* Co2Mn4O11 [P-1, No. 2]: r2SCAN+U crystallographic density Dx 5.50 g/cm3, energy above the convex hull of competing phases 43 meV per atom
* AlAsO4 [P3121]: r2SCAN+rVV10 crystallographic density Dx 3.45 g/cm3, energy above the convex hull of competing phases 35 meV per atom, cohesion energy 5.24 eV per atom; vs measured: density = 3.25 g/cm³ (trigonal, 298 K)